Computed values

With r2SCAN, we obtain for monoclinic ordered Al0.5In0.5GaCuO4 (Pm) (remark: doubtful: it includes the strain energy of another functional's geometry) an InGaCuO4–AlGaCuO4 mixing energy (R3m endmembers as reference) of -5.080 meV per atom.